- CoSbOF5 (space group P2/c, No. 13), double counting: following, kelvin: 600: PBEsol+DMFT at 600 K, paramagnetic theoretical energy gap of the paramagnetic state from dynamical mean-field theory 2.5 eV, DMFT long-time local moment along one axis in the paramagnetic state, maximum over sites 2.9 μ_B, largest unscreened (instantaneous) local moment along one axis within DMFT 2.94 μ_B
- CsMoP2Se7 (space group C2, No. 5), double counting: following, kelvin: 600: PBEsol+DMFT at 600 K, paramagnetic theoretical energy gap of the paramagnetic state from dynamical mean-field theory 0.9 eV, DMFT long-time local moment along one axis in the paramagnetic state, maximum over sites 2.7 μ_B, largest unscreened (instantaneous) local moment along one axis within DMFT 2.99 μ_B
- CoNbI6 (space group R3, No. 146), double counting: following, kelvin: 600: PBEsol+DMFT at 600 K, paramagnetic theoretical energy gap of the paramagnetic state from dynamical mean-field theory 0.8 eV, DMFT long-time local moment along one axis in the paramagnetic state, maximum over sites 1.8 μ_B, largest unscreened (instantaneous) local moment along one axis within DMFT 1.89 μ_B
- Sr2CoRuO6 (space group C2/m, No. 12), double counting: following, kelvin: 600: PBEsol+DMFT at 600 K, paramagnetic theoretical energy gap of the paramagnetic state from dynamical mean-field theory 0.6 eV, DMFT long-time local moment along one axis in the paramagnetic state, maximum over sites 3.6 μ_B, largest unscreened (instantaneous) local moment along one axis within DMFT 3.70 μ_B
- La2MnAlO6 (space group P21/c), double counting: following, kelvin: 600: PBEsol+DMFT at 600 K, paramagnetic theoretical energy gap of the paramagnetic state from dynamical mean-field theory 1.0 eV, DMFT long-time local moment along one axis in the paramagnetic state, maximum over sites 3.9 μ_B, largest unscreened (instantaneous) local moment along one axis within DMFT 3.95 μ_B
- CoSc2RuO6 (space group R3, No. 146), double counting: following, kelvin: 600: PBEsol+DMFT at 600 K, paramagnetic theoretical energy gap of the paramagnetic state from dynamical mean-field theory 0.8 eV, DMFT long-time local moment along one axis in the paramagnetic state, maximum over sites 2.9 μ_B, largest unscreened (instantaneous) local moment along one axis within DMFT 2.88 μ_B
- Na2FeO3 (space group C2/m), double counting: following, kelvin: 600: PBEsol+DMFT at 600 K, paramagnetic theoretical energy gap of the paramagnetic state from dynamical mean-field theory 0.8 eV, DMFT long-time local moment along one axis in the paramagnetic state, maximum over sites 3.9 μ_B, largest unscreened (instantaneous) local moment along one axis within DMFT 3.98 μ_B
- CoGe(BO3)2 (space group R-3), double counting: following, kelvin: 600: PBEsol+DMFT at 600 K, paramagnetic theoretical energy gap of the paramagnetic state from dynamical mean-field theory 4.5 eV, DMFT long-time local moment along one axis in the paramagnetic state, maximum over sites 2.9 μ_B, largest unscreened (instantaneous) local moment along one axis within DMFT 2.91 μ_B
- perovskite calcium ferrate(IV) (space group Pnma, No. 62), double counting: following, kelvin: 600: PBEsol+DMFT at 600 K, paramagnetic theoretical energy gap of the paramagnetic state from dynamical mean-field theory 0.0 eV, DMFT long-time local moment along one axis in the paramagnetic state, maximum over sites 3.7 μ_B, largest unscreened (instantaneous) local moment along one axis within DMFT 3.91 μ_B
- La2MnO4 (space group Cmce, No. 64), double counting: following, kelvin: 600: PBEsol+DMFT at 600 K, paramagnetic theoretical energy gap of the paramagnetic state from dynamical mean-field theory 1.4 eV, DMFT long-time local moment along one axis in the paramagnetic state, maximum over sites 4.8 μ_B, largest unscreened (instantaneous) local moment along one axis within DMFT 4.78 μ_B
- CoHfF6 (space group P-1, No. 2), double counting: following, kelvin: 600: PBEsol+DMFT at 600 K, paramagnetic theoretical energy gap of the paramagnetic state from dynamical mean-field theory 5.5 eV, DMFT long-time local moment along one axis in the paramagnetic state, maximum over sites 2.9 μ_B, largest unscreened (instantaneous) local moment along one axis within DMFT 2.94 μ_B
- Cr2SeS2 (space group C2/c, No. 15), double counting: following, kelvin: 600: PBEsol+DMFT at 600 K, paramagnetic theoretical energy gap of the paramagnetic state from dynamical mean-field theory 0.6 eV, DMFT long-time local moment along one axis in the paramagnetic state, maximum over sites 3.1 μ_B, largest unscreened (instantaneous) local moment along one axis within DMFT 3.32 μ_B
- Li6Mn2O5 (space group C2, No. 5), double counting: following, kelvin: 600: PBEsol+DMFT at 600 K, paramagnetic theoretical energy gap of the paramagnetic state from dynamical mean-field theory 4.0 eV, DMFT long-time local moment along one axis in the paramagnetic state, maximum over sites 4.8 μ_B, largest unscreened (instantaneous) local moment along one axis within DMFT 4.80 μ_B
- SrMnSi2O6 (space group C2/c, No. 15), double counting: following, kelvin: 600: PBEsol+DMFT at 600 K, paramagnetic theoretical energy gap of the paramagnetic state from dynamical mean-field theory 4.9 eV, DMFT long-time local moment along one axis in the paramagnetic state, maximum over sites 4.9 μ_B, largest unscreened (instantaneous) local moment along one axis within DMFT 4.87 μ_B
- scacchite (manganous chloride), double counting: following, kelvin: 600: PBEsol+DMFT at 600 K, paramagnetic theoretical energy gap of the paramagnetic state from dynamical mean-field theory 5.0 eV, DMFT long-time local moment along one axis in the paramagnetic state, maximum over sites 4.9 μ_B, largest unscreened (instantaneous) local moment along one axis within DMFT 4.88 μ_B
- Cr2BrCl5 (space group Cm), double counting: following, kelvin: 600: PBEsol+DMFT at 600 K, paramagnetic theoretical energy gap of the paramagnetic state from dynamical mean-field theory 2.0 eV, DMFT long-time local moment along one axis in the paramagnetic state, maximum over sites 3.1 μ_B, largest unscreened (instantaneous) local moment along one axis within DMFT 3.23 μ_B